DFT results

InGaO3 (R32), zinc substituting for indium, with 12.5% zinc / DFT (PBEsol) / lattice constant a: 5.260 Å / lattice constant c: 13.88 Å / mean distance from the doped site to its 6 nearest neighbours: 2.137 Å / change in volume per atom: -1.145 %